Simulation summary

orthorhombic Na<sub>2</sub>MoO<sub>4</sub> (Fddd, no. 70) by r²SCAN => elastic shear modulus 14.9 GPa, E 39 GPa
triclinic AgRhF<sub>6</sub> (P-1, no. 2) by r²SCAN => mass density 5.01 g/cc, formation energy with respect to competing phases -63 meV atom⁻¹, cohesive energy 3.29 eV per atom
monoclinic MnFeF<sub>5</sub> (C2/c, no. 15), transition: Curie by r2SCAN+U fit to orders => Weiss temperature θ from a fit to spin-configuration energies -440 K
rhombohedral NiTcF<sub>6</sub> (R-3, no. 148) by r2SCAN+U => largest atom-resolved magnetic moment 1.74 Bohr magnetons, magnetization 0.12 T, energy of the lowest non-ferromagnetic order relative to the ferromagnetic state -25 meV per magnetic atom